Formula & Symmetry & System & Theory & Remark & Result \\
\hline
CH3CH2C* → CH3CHC* + H* on Ir(100) & - & - & optB88-vdW//rev-vdW-DF2 & not checked against measurements & energy change of the surface reaction, each species adsorbed on its own 0.04 eV \\
O vacancy in the near-interface region of SiO2 on polar-face GaN & - & 5.5 Å into the amorphous SiO2 from interface 2, the N face, (000-1), of GaN against SiO2, total charge 0, reaction: Si-Si + H2 → Si-H + H-Si & r2SCAN+rVV10 & one path at one site in one model; may include a change elsewhere in the stack; not checked against measurements & energy of the reaction-path starting point relative to the neutral site and H2 at infinite separation -0.16 eV; saddle-point energy relative to the neutral site and H2 at infinite separation 1.73 eV; ΔEFS vs. neutral site + H2(g) -1.47 eV \\
fluorinated monoclinic HfO2(001), with 7.6 bridging F per nm², then modified (O replaced by 2 F: 0.9 per nm²) & - & recoil ejection of HfF from the surface, kick along the outward normal to the group HfF as a whole with ligands that it shared with its neighbours, which has 5 Hf-O, 1 Hf-F and 1 F-Hf bonds to the surface and whose Hf lies 2.23 Å below the highest atom, 1.06 nm² cell at 0 K, one trajectory after a recoil of 27.05 eV, the departing fragment being the kicked atoms with any ligands that hung on them, less any that have broken away & r2SCAN molecular dynamics & - & departing fragment's kinetic energy normal to the surface at 87.99 fs 9.71 eV; departing fragment's kinetic energy normal to the surface at 104.06 fs 7.40 eV; departing fragment's kinetic energy normal to the surface at 124.35 fs 5.77 eV; departing fragment's kinetic energy normal to the surface at 146.35 fs 5.91 eV; departing fragment's kinetic energy normal to the surface at 167.07 fs 5.14 eV; departing fragment's kinetic energy normal to the surface at 191.78 fs 3.75 eV \\
Zn2SnO4 & P4122 & La on Sn's site & hybrid DFT (HSE06) & the carriers may be the host's own; a charge may not be stable; not checked against measurements & most positive stable charge state 1 e \\
Sb at the coincidence interface of Cu(111) with N-terminated TiN(111) & - & substituting for Cu 0.8 Å from the interface plane, one solute atom per 0.66 nm², matched at 4:3 surface cells, rotated by 30°, TiN strained by -2.4% and -2.4% & DFT (r2SCAN) & not checked against measurements; an idealized interface, with no sites tried inside the TiN & E_seg vs. substitutional solute in bulk Cu (E_seg < 0: segregation favored) 0.97 eV \\
amorphous In-Zn-O with In:Zn = 1:2 & - & O atom (bonded to 1 In and 3 Zn; 3.78 Å from the defect) at an O vacancy (charge +2; the missing O was bonded to 4 Zn; nearest metals Zn at 2.0 Å, Zn at 2.1 Å, Zn at 2.3 Å, Zn at 2.5 Å and Zn at 3.5 Å) & DFT (r2SCAN) & such values missed their lab check; a learned potential made the glass; includes a lasting rearrangement of the glass & NQCC C_Q for ¹⁷O -3.04 MHz; quadrupolar asymmetry parameter ηQ 0.74 \\
Al3Sc & Pm-3m & Zr diffusion by exchange with a vacancy, initial configuration Zr on Al site plus V(Al), ground-state pair has Zr shifted to the Sc site & optB86b-vdW on r2SCAN geometries & not checked against measurements; an upper bound; activation energies built on it missed their lab check & migration energy for three-dimensional diffusion 1.48 eV; E_saddle,max (solute hops) − E_min (solute–vacancy pair) 0.86 eV \\
Si on Ga's site with added H near the interface of Si3N4 on the polar faces of GaN & - & 0.8 Å into the GaN from interface 1, the Ga face, (0001), of GaN against Si3N4 & DFT (r2SCAN) & one site in one model; its depth differs with its charge; this method missed its lab check & N-H bond length, charge state +2 1.040 Å; harmonic wavenumber of the N-H stretching vibration for charge state +2 3077 cm^-1; anharmonic N-H stretch vibration wavenumber, q = +2 2820 cm^-1; harmonic N-D bond-stretching wavenumber, charge state q = +2 2248 cm^-1; anharmonic N-deuterium stretching vibrational frequency in the +2 charge state 2113 cm^-1 \\
amorphous In-Zn-O with In:Zn = 2:1 & - & In atom (bonded to 5 O; 3.64 Å from the defect) at an O vacancy holding two H (charge +2; as one H on metal and a hydroxyl; the missing O was bonded to 2 In and 2 Zn; nearest metals Zn at 2.2 Å, In at 2.2 Å, Zn at 2.3 Å, In at 2.6 Å and In at 2.9 Å) & DFT (r2SCAN) & not checked against measurements; a learned potential made the glass; includes a lasting rearrangement of the glass; without the cell's charged background, about 0.2 eV higher per unit of positive charge; with the core hole its sign may differ & initial-state ΔBE(In 1s) vs. the In mean in the defect-free film 0.20 eV; ΔEB(In 1s, initial state) with respect to the same site in the defect-free cell 0.15 eV \\
gaseous ZnMe2 & - & name: dimethylzinc & binary-encounter-Bethe (BEB) theory on G0W0 levels//ωB97X-D3(BJ) & not checked against measurements & total cross section for ionization by electron impact at 70 eV 9.68 Å²; total cross section for ionization by electron impact at 100 eV 9.56 Å²; total cross section for ionization by electron impact at 200 eV 7.96 Å²; total cross section for ionization by electron impact at 500 eV 5.04 Å²; total cross section for ionization by electron impact at 1000 eV 3.20 Å² \\
wurtzite GaN & P63mc & B on Ga's site next to Mn on Ga's site, charge -1, spin 5/2, about C1 symmetry, nucleus: Ga with 4 N at 1.91 to 1.96 Å, 3.17 Å from the atom with the most spin, mean of 2 alike & PBEsol on HSE06 geometries & the isotropic part lacks core polarization & ⁶⁹Ga isotropic hyperfine coupling 11.5 MHz; ⁶⁹Ga anisotropic hyperfine parameter b (A∥ = a + 2b) 0.67 MHz \\
the reaction Al(CH3)3* → Al(CH3)2* + CH3* on Al/Rh-terminated RhAl(110) precovered with 15.8 Rh per nm² & - & 1.01 nm² cell & r2SCAN+rVV10//rev-vdW-DF2 & the same calculation in rev-vdW-DF2 missed its lab check on clean surfaces' barriers; only an estimate, as no saddle converged; further bonds break past the saddle & transition-state energy referenced to the vapour-phase reactant -2.68 eV \\